Calculated properties

r2SCAN with semicore states gives a Ga atom (bonded to 4 O at 1.80 to 1.91 Å) in a-In–Ga–Zn–O with cation ratio In:Ga:Zn = 1:4:1 (defect-free quenched configuration #6) (remark: such values missed their lab check; a learned potential made the glass; the sign means little, as η is near 1) a ⁷¹Ga quadrupolar coupling constant C_Q of -23.7 MHz. HSE06 on r2SCAN geometries predicts that a Ga atom (neighbours O at 1.86, 1.88 and 1.92 Å; H at 1.54 Å; nearest metal Ga at 3.16 Å; 1.54 Å from the defect) at an O vacancy holding one H (charge -1; as H on metal; the missing O was bonded to 1 In and 2 Ga; nearest metals Ga at 1.7 Å, In at 1.9 Å, Ga at 2.1 Å, Ga at 3.1 Å and Ga at 3.6 Å) in amorphous ternary oxide containing indium and gallium in a mole ratio of 1 to 5 (remark: such values missed their lab check; a learned potential made the glass; metals trap two of the electrons, and in HSE06 such forms are almost never as stable as charge +1) has a ⁷¹Ga quadrupolar coupling constant C_Q of -23.6 MHz and an electric-field-gradient (EFG) asymmetry η of 0.53. HSE06 on r2SCAN geometries gives a Ga atom (bonded to 5 O; 3.25 Å from the defect) at an O vacancy (charge 0; the missing O was bonded to 3 Ga; nearest metals Ga at 1.7 Å, Ga at 1.7 Å, Ga at 2.1 Å, Ga at 3.1 Å and Ga at 3.2 Å) in amorphous Ga2O3 (remark: such values missed their lab check; a learned potential made the glass) a ⁷¹Ga quadrupolar coupling constant C_Q of 18.5 MHz. HSE06 on r2SCAN geometries predicts that a Ga atom (bonded to 4 O; 2.38 Å from the defect) at interstitial H (charge +1; as a hydroxyl; nearest metals Ga at 2.4 Å, Ga at 2.8 Å, Ga at 2.8 Å, Zn at 2.8 Å and Ga at 2.9 Å) in a-In–Ga–Zn–O with cation ratio In:Ga:Zn = 1:2:1 (remark: such values missed their lab check; a learned potential made the glass; includes a lasting rearrangement of the glass) has a ⁷¹Ga quadrupolar coupling constant C_Q of -19.3 MHz. DFT-r2SCAN gives a Ga atom (bonded to 5 O; 3.70 Å from the defect) at interstitial H (charge -1; as a hydroxyl; nearest metals In at 2.5 Å, In at 2.5 Å, Zn at 2.5 Å, In at 2.8 Å and In at 3.0 Å) in a-In–Ga–Zn–O with cation ratio In:Ga:Zn = 4:1:1 (remark: such values missed their lab check; a learned potential made the glass; metals trap two of the electrons, and in HSE06 such forms are almost never as stable as charge +1; includes a lasting rearrangement of the glass; the sign means little, as η is near 1) a ⁷¹Ga quadrupolar coupling constant C_Q of -17.5 MHz and an electric-field-gradient (EFG) asymmetry η of 0.99. LAK on r2SCAN geometries gives a Ga atom (bonded to 4 O; 3.04 Å from the defect) at an O vacancy (charge 0; the missing O was bonded to 2 In and 2 Zn; nearest metals In at 1.5 Å, Zn at 1.8 Å, Zn at 2.2 Å, Ga at 3.0 Å and In at 3.1 Å) in a-In–Ga–Zn–O with cation ratio In:Ga:Zn = 1:1:4 (remark: such values missed their lab check; a learned potential made the glass) a ⁷¹Ga quadrupolar coupling constant C_Q of 15.5 MHz. r2SCAN with semicore states gives a Ga atom (bonded to 4 O at 1.82 to 1.90 Å) (the higher in coupling of 2 such) in a-In–Ga–Zn–O with cation ratio In:Ga:Zn = 2:1:3 (defect-free quenched configuration #7) (remark: such values missed their lab check; a learned potential made the glass) a ⁷¹Ga quadrupolar coupling constant C_Q of 21.3 MHz. HSE06 on r2SCAN geometries gives a Ga atom (bonded to 4 O; 2.78 Å from the defect) at interstitial H (charge -1; as a hydroxyl; nearest metals Zn at 2.4 Å, Zn at 2.4 Å, Ga at 2.8 Å, In at 2.9 Å and Ga at 3.0 Å) in a-In–Ga–Zn–O with cation ratio In:Ga:Zn = 2:1:1 (remark: such values missed their lab check; a learned potential made the glass; it may ionize in a larger cell; metals trap two of the electrons, and in HSE06 such forms are almost never as stable as charge +1) a ⁷¹Ga quadrupolar coupling constant C_Q of 24.4 MHz. HSE06 on r2SCAN geometries gives a Ga atom (bonded to 4 O; 3.87 Å from the defect) at an O vacancy holding one H (charge -1; as H on metal; the missing O was bonded to 1 Ga and 2 Zn; nearest metals Ga at 1.8 Å, Zn at 1.9 Å, Zn at 2.5 Å, Ga at 2.9 Å and Zn at 3.4 Å) in a-In–Ga–Zn–O with cation ratio In:Ga:Zn = 1:3:6 (remark: such values missed their lab check; a learned potential made the glass; it may ionize in a larger cell; metals trap two of the electrons, and in HSE06 such forms are almost never as stable as charge +1; the sign means little, as η is near 1) a ⁷¹Ga quadrupolar coupling constant C_Q of -15.8 MHz. LAK on r2SCAN geometries gives a Ga atom (bonded to 5 O; 2.39 Å from the defect) at interstitial H (charge +1; as a hydroxyl; nearest metals Ga at 2.4 Å, Ga at 2.5 Å, Ga at 2.9 Å, Ga at 2.9 Å and In at 3.4 Å) in a-In–Ga–Zn–O with cation ratio In:Ga:Zn = 2:3:1 (remark: such values missed their lab check; a learned potential made the glass) a ⁷¹Ga quadrupolar coupling constant C_Q of 25.0 MHz. LAK on r2SCAN geometries gives a Ga atom (with a share of the trapped electrons; neighbours O at 1.85, 1.86 and 1.94 Å; nearest metal Ga at 2.31 Å; 1.98 Å from the defect) at an O vacancy holding one H (charge -1; as H on metal; the missing O was bonded to 2 Ga and 1 Zn; nearest metals Ga at 1.4 Å, Ga at 2.0 Å, Zn at 2.0 Å, Ga at 3.3 Å and Ga at 3.5 Å) in amorphous Ga-Zn oxide (Ga:Zn = 1:1) (remark: such values missed their lab check; a learned potential made the glass; metals trap two of the electrons; includes a lasting rearrangement of the glass; the sign means little, as η is near 1) a ⁷¹Ga quadrupolar coupling constant C_Q of 25.5 MHz and an electric-field-gradient (EFG) asymmetry η of 0.95. DFT-r2SCAN predicts that a Ga atom (bonded to 4 O; 2.41 Å from the defect) at an O vacancy (charge +2; the missing O was bonded to 1 In and 2 Ga; nearest metals Ga at 2.4 Å, In at 2.5 Å, Ga at 2.5 Å, In at 3.1 Å and Ga at 3.6 Å) in amorphous In-Ga oxide (In:Ga = 1:2) (remark: such values missed their lab check; a learned potential made the glass; includes a lasting rearrangement of the glass) has a ⁷¹Ga quadrupolar coupling constant C_Q of 24.1 MHz and an electric-field-gradient (EFG) asymmetry η of 0.60. HSE06 on r2SCAN geometries predicts that a Ga atom (bonded to 4 O; to 5 O without the defect; 2.38 Å from the defect) at an O vacancy holding one H (charge +1; as H on metal; the missing O was bonded to 1 In and 2 Ga; nearest metals Ga at 1.9 Å, In at 2.2 Å, Ga at 2.4 Å, Ga at 2.9 Å and Ga at 3.5 Å) in amorphous ternary oxide containing indium and gallium in a mole ratio of 1 to 1 (remark: such values missed their lab check; a learned potential made the glass) has a ⁷¹Ga quadrupolar coupling constant C_Q of -32.3 MHz. LAK on r2SCAN geometries gives a Ga atom (bonded to 4 O at 1.83 to 1.88 Å) in amorphous ternary oxide containing gallium and zinc in a mole ratio of 2 to 1 (defect-free quenched configuration #5) (remark: such values missed their lab check; a learned potential made the glass) a ⁷¹Ga quadrupolar coupling constant C_Q of 9.7 MHz. DFT-r2SCAN predicts that a Ga atom (bonded to 4 O; 3.21 Å from the defect) at an O vacancy holding one H (charge -1; as H on metal; the missing O was bonded to 4 Zn; nearest metals Zn at 1.6 Å, Zn at 1.8 Å, Zn at 2.1 Å, Zn at 2.3 Å and Zn at 3.1 Å) in amorphous ternary oxide containing gallium and zinc in a mole ratio of 1 to 5 (remark: such values missed their lab check; a learned potential made the glass; it may ionize in a larger cell; metals trap two of the electrons, and in HSE06 such forms are almost never as stable as charge +1; the sign means little, as η is near 1) has a ⁷¹Ga quadrupolar coupling constant C_Q of 11.1 MHz and an electric-field-gradient (EFG) asymmetry η of 0.96. LAK on r2SCAN geometries predicts that a Ga atom (bonded to 4 O at 1.82 to 1.90 Å) in a-In–Ga–Zn–O with cation ratio In:Ga:Zn = 1:3:2 (defect-free quenched configuration #6) (remark: such values missed their lab check; a learned potential made the glass) has a ⁷¹Ga quadrupolar coupling constant C_Q of 15.3 MHz. LAK on r2SCAN geometries gives a Ga atom (neighbours O at 1.84, 1.89, 1.96 and 2.04 Å; H at 1.69 Å; nearest metal In at 3.15 Å; 1.69 Å from the defect) at interstitial H (charge -1; as H on metal; nearest metals Ga at 1.7 Å, In at 2.0 Å, Ga at 2.6 Å, In at 3.6 Å and Ga at 3.7 Å) in amorphous ternary oxide containing indium and gallium in a mole ratio of 3 to 1 (remark: such values missed their lab check; a learned potential made the glass; usually not the lowest form at this charge) a ⁷¹Ga quadrupolar coupling constant C_Q of 10.7 MHz and an electric-field-gradient (EFG) asymmetry η of 0.51. DFT-r2SCAN gives a Ga atom (bonded to 4 O; 2.15 Å from the defect) at an O vacancy (charge 0; the missing O was bonded to 3 Ga; nearest metals Ga at 1.5 Å, Ga at 1.6 Å, Ga at 2.1 Å, Ga at 3.6 Å and Ga at 3.7 Å) in amorphous ternary oxide containing gallium and zinc in a mole ratio of 5 to 1 (remark: such values missed their lab check; a learned potential made the glass) a ⁷¹Ga quadrupolar coupling constant C_Q of 39.1 MHz and an electric-field-gradient (EFG) asymmetry η of 0.32. LAK on r2SCAN geometries gives a Ga atom (bonded to 4 O at 1.82 to 1.88 Å) in amorphous ternary oxide containing gallium and zinc in a mole ratio of 1 to 2 (defect-free quenched configuration #6) (remark: such values missed their lab check; a learned potential made the glass) a ⁷¹Ga quadrupolar coupling constant C_Q of -7.3 MHz. LAK on r2SCAN geometries gives a Ga atom (bonded to 4 O; 2.34 Å from the defect) at interstitial H (charge -1; as a hydroxyl; nearest metals Ga at 2.3 Å, Zn at 2.5 Å, In at 2.6 Å, In at 2.8 Å and Zn at 2.8 Å) in a-In–Ga–Zn–O with cation ratio In:Ga:Zn = 3:1:2 (remark: such values missed their lab check; a learned potential made the glass; it may ionize in a larger cell; metals trap two of the electrons, and in HSE06 such forms are almost never as stable as charge +1) a ⁷¹Ga quadrupolar coupling constant C_Q of 35.3 MHz. HSE06 on r2SCAN geometries gives a Ga atom (bonded to 4 O; 2.26 Å from the defect) at interstitial H (charge +1; as a hydroxyl; nearest metals Ga at 2.3 Å, Zn at 2.3 Å, Zn at 2.7 Å, Ga at 2.8 Å and In at 3.0 Å) in InGaZnO4 (amorphous, low density, 5.53 g/cm³) (remark: such values missed their lab check; a learned potential made the glass) a ⁷¹Ga quadrupolar coupling constant C_Q of 22.0 MHz.